First-principles data

With hybrid DFT (HSE06), we obtain for V_B in h-boron nitride (space group P63/mmc) (at the measured lattice, charge -1, spin 1, about D3h symmetry, nucleus: B with 3 N at 1.40 to 1.47 Å, 1.4 Å from the atom with the most spin, mean of 6 alike) (remark: in a test radical the isotropic part was over 25% off the all-electron value) an isotropic ¹¹B hyperfine coupling constant of -0.29 MHz and an axial part b of the boron-11 hyperfine tensor (where A∥ = a + 2b) of 2.80 MHz.